Simulation summary

## Ag(001) surface, 8.2 Å film
PBEsol results
mean distance to the nearest neighbour: 2.843 Å
distance between the film's outermost nuclei: 6.025 Å
shortest distance between two atoms: 2.843 Å

## hexagonal ReB₂(101̄0) surface, 10.1 Å film
PBE results
mean distance to the nearest neighbour: 1.922 Å
distance between the film's outermost nuclei: 8.106 Å
shortest distance between two atoms: 1.724 Å